crystal & symmetry & method & result \\
\hline
KSbO3 & Fd-3m & r²SCAN & K RMS displacement per axis at 298 K 0.169 angstrom; Sb RMS displacement per axis at 298 K 0.051 angstrom; O RMS displacement per axis at 298 K 0.078 angstrom \\
Bi₂O₂Te & I4/mmm & r²SCAN & Bi RMS displacement per axis at 298 K 0.106 angstrom; O RMS displacement per axis at 298 K 0.090 angstrom; Te RMS displacement per axis at 298 K 0.115 angstrom \\
Fe₂Se₃S & Pm & r²SCAN & Fe RMS displacement per axis at 298 K 0.055 angstrom; Se RMS displacement per axis at 298 K 0.057 angstrom; S RMS displacement per axis at 298 K 0.062 angstrom \\
filled skutterudite Ru₄CeP₁₂ & - & r²SCAN & Ce RMS displacement per axis at 298 K 0.088 angstrom; Ru RMS displacement per axis at 298 K 0.048 angstrom; P RMS displacement per axis at 298 K 0.060 angstrom \\